{"compound": "Ti diffusion along the Σ5 (001) twist grain boundary in bcc Mo", "method": "PBEsol", "remark": "the same calculation in r2SCAN missed its lab check", "activation energy for migration of the Ti–vacancy pair on Mo sites along [310] [eV]": 1.26, "activation energy for migration of the Ti–vacancy pair on Mo sites along [-130] [eV]": 1.26, "Ti interstitial(cy) migration barrier along [310] [eV]": 1.31, "Ti interstitial(cy) migration barrier along [-130] [eV]": 1.31}